Calculated properties

ordered Mg0.75Cd0.25Te (P-43m), C_Cd center, atomically ordered alloy by HSE06 -> nearest-neighbor C-Mg distance (charge state -2) 2.19 Å, distance of the C atom from the lattice site, charge -2 2.22 Å